First-principles data

Co(0001) with Au in a quarter of its top layer
functional: r2SCAN+rVV10
remark: the added element's arrangement is assumed
work function: 5.30 eV

a-InGaZnO<sub>4</sub> (6.9 OH/nm²), Cl atom (bonded to Si; Cl-Si 2.15 Å) of intact adsorbed SiHCl3, adsorbate coverage of 0.86 per nm²
functional: r2SCAN on r2SCAN+rVV10 geometries
remark: one small patch, and a learned potential made the glass; the surface is metastable, as it has a lower form; at best metastable, as a reacted form is lower; a bond of the surface opens
Bader charge of Cl (ground state): -0.76 e
Bader charge of Cl (with the core hole, counting its charge): 0.01 e
adsorbate's gain of Bader electrons with the core hole (which overstates the charge transfer): 0.17

IrAl in Pm-3m, P trapped at a vacancy of Al
functional: r2SCAN
remark: not checked against measurements; the real crystal is probably full of vacancies, unlike this ideal one; the small cell strains the interstitial, raising its energy
log10 of the vacancies per host atom needed to trap half of the P (100 °C): -60.6
log10 of the vacancies per host atom needed to trap half of the P (400 °C): -33.8
log10 of the vacancies per host atom needed to trap half of the P (800 °C): -21.4

C<sub>2</sub>H<sub>5</sub>_ads → CH<sub>3</sub>CH_ads + H_ads on silicon-terminated tetragonal WSi<sub>2</sub>(112)
functional: r2SCAN+rVV10//rev-vdW-DF2
remark: the same calculation in rev-vdW-DF2 missed its lab check; the barrier may be too low, as DFT didn't follow the whole path
activation barrier from the adsorbed reactant: 1.54 eV

adsorbed SiH<sub>4</sub> on Si-terminated Mo<sub>5</sub>Si<sub>3</sub>(110)
functional: detailed balance with unit sticking on RPBE//rev-vdW-DF2
remark: the same calculation in rev-vdW-DF2 missed its lab check on binding energies; some starts fell apart, so it may be short-lived
log10 of the desorption rate constant in s⁻¹ (200 °C): 10.7
log10 of the desorption rate constant in s⁻¹ (300 °C): 11.6
log10 of the desorption rate constant in s⁻¹ (400 °C): 12.2

Ir in Fm-3m, F trapped at a vacancy
functional: RPBE on rescaled r2SCAN geometries
remark: not checked against measurements
log10 of the vacancies per host atom needed to trap half of the F (100 °C): -55.2
log10 of the vacancies per host atom needed to trap half of the F (400 °C): -31.3
log10 of the vacancies per host atom needed to trap half of the F (800 °C): -20.3

isolated slab with 2 metal-atom layers built from bulk antipolar Pbca Hf<sub>0.5</sub>Zr<sub>0.5</sub>O<sub>2</sub> in the (100) orientation, pristine surface, alternating planes of hafnium and zirconium, indexed using lattice parameters 10.0, 5.2 and 5.1 Å
functional: LDA on r2SCAN+rVV10 geometries
remark: not checked against measurements
surface energy (mean of both faces): 1.88 J/m2
energy relative to the bulk monoclinic (P21/c) phase: 1586.5 meV per cation
energy of the crystal that it was cut from relative to the bulk monoclinic (P21/c) phase: 26.8 meV per cation
magnitude of the difference between its faces' vacuum levels: 0.00 eV

clean C54-TiSi<sub>2</sub>(001), reaction MoCl5 → MoCl4* + Cl* at a full inhibitor layer of butylphosphonic acid (bound by BuPO3H2 → PC4H10O3* + H*; 3.8 per nm²), less one molecule per cell,, supercell area of 1.57 nm²
functional: optB88-vdW//r2SCAN+rVV10
remark: not checked against measurements; an unconfirmed saddle; other bonds change too; the slab has a lower form
transition-state energy (relative to the separated reactants): -2.60 eV
shift of the transition-state energy by the inhibitor (inhibited less uninhibited surface, each at its best site): 4.20 eV

amorphous oxide with a metal composition of In:Ga:Zn = 2:1:2, Zn atom (bonded to 4 O; 2.72 Å from the defect) at interstitial H (charge -1; as a hydroxyl; nearest metals Zn at 2.4 Å, In at 2.5 Å, Zn at 2.7 Å, Zn at 2.7 Å and In at 2.9 Å)
functional: r2SCAN
remark: such values missed their lab check; a learned potential made the glass; metals trap two of the electrons, and in HSE06 such forms are almost never as stable as charge +1; includes a lasting rearrangement of the glass
quadrupole coupling C_Q of ⁶⁷Zn: 13.5 MHz
field-gradient asymmetry η: 0.31

an isolated pair of neutral H and Nb atoms, lowest electronic state found, relative to the separate atoms
functional: scalar-relativistic PBE0
remark: not checked against measurements
interaction energy (0.6 Å apart): 63.76 eV
interaction energy (0.7 Å apart): 37.38 eV
interaction energy (0.8 Å apart): 22.24 eV
interaction energy (0.9 Å apart): 13.12 eV
interaction energy (1 Å apart): 7.382 eV
interaction energy (1.1 Å apart): 3.653 eV

diamond cubic Si in Fd-3m, Al on Si's site next to interstitial O, charge -1, C1 but nearly Cs symmetry, local vibrational mode: the highest of 2, an asymmetric Si-O-Al stretch
functional: PBEsol at r2SCAN's lattice
harmonic wavenumber (64-site cell, one k-point): 1024 cm-1

gallium nitride, Vac<sub>Ga</sub> center, charge -2, spin 1/2, about Cs symmetry, nucleus: Ga with 4 N at 1.95 to 1.96 Å, 3.49 Å from the atom with the most spin
functional: r2SCAN on HSE06 geometries
remark: the isotropic part lacks core polarization; in a test radical the isotropic part was over 25% off the all-electron value
isotropic ⁶⁹Ga hyperfine coupling a: -8.65 MHz
axial ⁶⁹Ga hyperfine coupling b (A∥ = a + 2b): 0.49 MHz

otherwise clean silicon(001)-2×1 with one carbon atom bonded to the first atom as its dimer partner, reaction H* + H* → H2(g) (recombinative desorption) at neighbouring atoms of two dimers in one row (Si-H and Si-H), surface supercell of 2.36 nm²
functional: transition-state theory on HSE06-D3(BJ)//r2SCAN+rVV10
remark: r2SCAN+rVV10 missed its lab check on barriers
log10 of the rate constant of crossing the barrier in s⁻¹ (400 °C): -2.1
log10 of the rate constant of crossing the barrier in s⁻¹ (600 °C): 1.5
log10 of the rate constant of crossing the barrier in s⁻¹ (800 °C): 3.7
log10 of the rate constant of crossing the barrier in s⁻¹ (1000 °C): 5.2

interstitial O at the Σ11 (113)[1-10] symmetric tilt grain boundary in L12 Al3Sc, solute coverage 1.81 atoms/nm²
functional: PBEsol + Landauer transport
remark: the same calculation in r2SCAN missed its lab check on pure metals' clean boundaries; may not be converged
specific resistance added to the clean boundary's: -0.030 fΩ m²
specific resistance: 1.68 fΩ m²
mean electron reflection probability: 49.1 %
Landauer conductance per area: 0.2926 ×10¹⁵ S/m²

orthorhombic Hf<sub>0.5</sub>Zr<sub>0.5</sub>O<sub>2</sub> capacitor with W(001) electrodes and 6.0 excess oxygen atoms per nm², mean line of the regular W atoms inside the electrode in a stack
functional: r2SCAN ΔSCF
remark: one small model of the interface; the stack has a lower, rebuilt form
core-level W 4f7/2 binding energy (from the Fermi level, calibrated to one measured line): 30.98 eV

vapor-phase TeH(CF<sub>3</sub>) splitting into neutral TeH and CF<sub>3</sub> fragments
functional: PBE0-D3(BJ)//ωB97X-D3(BJ)
remark: not checked against measurements
bond dissociation energy at 0 K: 2.08 eV